{"compound": "pilsenite (Bi4Te3)", "system": "(11-20) surface plane, 4.4 Å thick film", "method": "DFT-PBEsol", "surface energy [J/m²]": 0.35}
{"compound": "Cd6SeS5", "space_group": "Cm, monoclinic", "method": "optB88-vdW", "remark": "doubtful: it includes the strain energy of another functional's geometry", "energy of formation [eV per atom]": -0.71}
{"compound": "(10-10)-oriented MnFeTe2 surface", "space_group": "P-3m1, trigonal", "system": "10.6 Å thick film", "method": "DFT-PBEsol", "work function [eV]": 4.64}
{"compound": "InGa3Al2N6", "space_group": "Cm, monoclinic", "system": "manganese incorporated on the aluminum sublattice (site 1 of 2), with 16.7% manganese", "method": "DFT-HSE06", "calculated gap between filled and empty levels [eV]": 1.592, "net spin moment of the cell [μB]": 4, "largest spin moment on one atom [μB]": 3.345}
{"compound": "zinc silicon nitride (ZnSiN2)", "space_group": "P3m1, trigonal", "method": "DFT-PBEsol", "bulk modulus [GPa]": 184}
{"compound": "(100)-oriented SrFe2O3 surface", "space_group": "Cmmm, orthorhombic", "system": "3.8 Å thick film", "method": "DFT-PBEsol", "work function [eV]": 3.35}
{"compound": "Sn4Ge8SeS3Te8", "space_group": "P3m1", "method": "DFT-PBE", "density [g/cm³]": 5.609, "mean distance to the nearest neighbour [Å]": 2.814, "lattice constant a [Å]": 8.406, "lattice constant c [Å]": 10.89, "mean distance from Se to its 6 nearest neighbours [Å]": 2.978, "mean distance from S to its 6 nearest neighbours [Å]": 2.943}
{"compound": "Hf2NbCN2", "space_group": "P3m1, trigonal", "system": "neutral carbon interstitial, 24 atoms per supercell, pure elements as reference", "method": "MACE-MPA-0 (machine-learned potential)", "defect formation energy [eV]": 4.13}